{"compound": "amorphous InGaZnO4", "system": "O atom (bonded to 1 In, 2 Ga and 1 Zn; 2.65 Å from the defect) at an O vacancy (charge 0; the missing O was bonded to 3 In and 1 Zn; nearest metals Zn at 1.6 Å, In at 2.0 Å, In at 2.3 Å, In at 2.5 Å and Zn at 3.0 Å)", "method": "r²SCAN", "remark": "not checked against measurements; a learned potential made the glass; with the core hole its sign may differ", "O 1s XPS binding energy shift (initial-state approximation) referenced to the mean of all O sites in the defect-free film [eV]": 0.52, "O 1s binding energy shift without final-state effects, relative to the same atom in the absence of the defect [eV]": 0.07}